Calculated properties

Task: estimate the r2SCAN result for SrMgO$_{4}$ in C2, #5 (remark: without LO-TO splitting).
Answer: highest zone-center phonon 875 cm⁻¹

Q: What does HSE12s give for Ru$_{3}$Ga in Fm-3m, #225 (remark: without LO-TO splitting)?
A: The highest zone-center phonon is 214 cm⁻¹.

Q: What does r2SCAN give for Mg$_{2}$CdZnSe$_{4}$ in P-4m2, #115 (-1% biaxial strain in the (110) plane) (remark: without LO-TO splitting)?
A: The highest zone-center phonon is 333 cm⁻¹.

Task: estimate the r2SCAN result for Ta$_{8}$Hg in I4/mmm, #139 (remark: without LO-TO splitting).
Answer: highest zone-center phonon 184 cm⁻¹